DFT results

Formula; Space group; System; Method; Result
rhombohedral Al2GaScO6; R3; -; PBE; "lowest optical-branch frequency at the BZ center (negative for an imaginary mode) 183.3 cm^-1; direction-averaged optical dielectric constant 3.992; directionally averaged long-wavelength refractive index 1.998; extraordinary minus ordinary refractive index -0.047"
HfZrSi2O8; C222; +1% uniaxial strain along [100]; r2SCAN; lowest optical-branch frequency at the BZ center (negative for an imaginary mode) 95.92 cm^-1
Hf3TiSe8; C2/m; -; PET-MAD-S 1.6 (machine-learned potential); lowest optical-branch frequency at the BZ center (negative for an imaginary mode) 42.98 cm^-1
trigonal BeBaSe2; P3m1; -; PBEsol; lowest optical-branch frequency at the BZ center (negative for an imaginary mode) 31.50 cm^-1
MgCd; Fd-3m; on the lattice of LiCd; PBEsol; lowest optical-branch frequency at the BZ center (negative for an imaginary mode) 128.6 cm^-1
monoclinic PtFeGe2; P2_1; -; PET-OMat-S (machine-learned potential); lowest optical-branch frequency at the BZ center (negative for an imaginary mode) 74.98 cm^-1
B2 CuPd; Pm-3m; -2% biaxial strain in the (001) plane; SevenNet-0 (machine-learned potential); lowest optical-branch frequency at the BZ center (negative for an imaginary mode) 190.8 cm^-1
tetragonal MgKAs; P4/nmm; -; PBE; lowest optical-branch frequency at the BZ center (negative for an imaginary mode) 97.61 cm^-1
tetragonal Al4Sr; I4/mmm; +1.6% biaxial strain in the (100) plane; PBEsol; lowest optical-branch frequency at the BZ center (negative for an imaginary mode) 68.18 cm^-1
tetragonal Al2Co; I4/mmm; -; PET-OMat-S (machine-learned potential); lowest optical-branch frequency at the BZ center (negative for an imaginary mode) 218.6 cm^-1
monoclinic Al5Zn2; C2/m; -; PBE; lowest optical-branch frequency at the BZ center (negative for an imaginary mode) 70.57 cm^-1
w-boron nitride; P6_3mc; -2.4% biaxial strain in the (0001) plane; PBE+D4; lowest optical-branch frequency at the BZ center (negative for an imaginary mode) 477.3 cm^-1